First-principles data

| Compound | Symmetry | System | Functional | Result | experimental value |
|---|---|---|---|---|---|
| zinc-blende ZnS | - | - | HSE06 | lattice parameter a 5.427 Å | a = 5.405 Å (zincblende) |
| Ba3MgTa2O9 (barium magnesium tantalum oxide) | P-3m1, #164 | on the r2SCAN structure | G₀W₀@HSE06 | calculated direct band gap 6.01 eV | - |
| Cs2AgVS4 | Fddd, #70 | on the r2SCAN+rVV10 structure | PBEsol-1/2 | calculated E_gap 1.9 eV | - |
| Y3Ga5O12 (YGG) | Ia-3d, #230 | - | rev-vdW-DF2 | formation enthalpy -2.7 eV/atom | - |